Computed values

La2ZrPd9 (P4/mmm) by r2SCAN (remark: metallic, and in good metals electrons carry most of the heat) => electronic thermal conductivity LσT at room temperature (Wiedemann–Franz) 73 W/m·K, K/μ 2.37, longitudinal wave velocity 4.50 km s⁻¹, transverse sound velocity 2.34 km s⁻¹, mean sound speed 2.62 km s⁻¹, Debye temperature 300 K, minimum lattice thermal conductivity 0.75 W/m·K
Cu3 Se1 Te2 (#44) by r2SCAN => theoretical energy gap including spin-orbit interaction 0.00 eV